DFT results

Within HSE06 ΔSCF on r2SCAN+rVV10 geometries, a surface Hf atom (bonded to 6 O, and to N of the adsorbate; 1.8 Å below the adsorbate-free surface's top heavy atom; one of 2 alike) beside the adsorbed product of the step O-H* + ZrCp(NMe2)3 → O-Zr(C5H5)(NMe2)2* + HNMe2 on hydroxylated monoclinic HfO2(-111), with 2.3 terminal OH and 2.3 bridging OH per nm² (coverage 0.76 per nm²) (remark: its lab check passed, but had no case like this; its calibration, in a metal, may not carry over; the product may have lower forms; less sure for a transition metal in a compound) is found to have a core-level Hf 4f7/2 binding energy (from the vacuum level of the adsorbate-free surface, calibrated to one measured line) of 21.32 eV.